DFT results

| Compound | Case | Method | Remark | Result |
|---|---|---|---|---|
| short-circuited capacitor of tetragonal P42/nmc ZrO$_{2}$(100) with Ti-terminated TiN(111) electrodes | 8 cation planes thick, clamped to the polar phase's lattice, pseudocubic indices, fourfold axis in the plane along the polar phase's long axis, rock-salt TiN strained to fit the film, abrupt single-domain model | RPBE on r2SCAN+rVV10 geometries | not checked against measurements; a band edge is near the Fermi level in r2SCAN+rVV10, so carriers may spill into the film | magnitude of E$_{⊥}$ in the film 0.0 MV/cm |
| short-circuited W(001)/Hf$_{0.5}$Zr$_{0.5}$O$_{2}$(001)/W(001) capacitor with the film in the ferroelectric Pca2_1 phase | 8 cation planes thick, ordered alloy, bcc W strained to fit the film, abrupt single-domain model, polarization counted from cubic fluorite | RPBE on r2SCAN+rVV10 geometries | not checked against measurements; the electrode is strained by up to 5.2% | E$_{z}$ in the film (+z along the out-of-plane polarization) 1.1 MV/cm |
| Pca2_1 Hf$_{0.5}$Zr$_{0.5}$O$_{2}$(001) ferroelectric capacitor with RuAl(110) top and bottom electrodes in short circuit | 6 cation planes thick, ordered alloy, CsCl-type RuAl strained to fit the film, abrupt single-domain model, polarization counted from cubic fluorite | TASK on r2SCAN+rVV10 geometries | not checked against measurements; the film is so thin that its interfaces distort its middle | E$_{z}$ in the film (+z along the out-of-plane polarization) -0.7 MV/cm |
| a shorted capacitor of wurtzite Zn0.67Mg0.33O (0001) between N-ended TiN(111) electrodes | 8 cation planes thick, ordered alloy with zigzag chains of the rarer cation, rock-salt TiN strained to fit the film, abrupt single-domain model | RPBE on r2SCAN+rVV10 geometries | not checked against measurements; the electrode is strained by up to 6.1%; an electrode reconstructed; a band edge is near the Fermi level in r2SCAN+rVV10, so carriers may spill into the film | E$_{z}$ in the film (+z along the out-of-plane polarization) 4.0 MV/cm |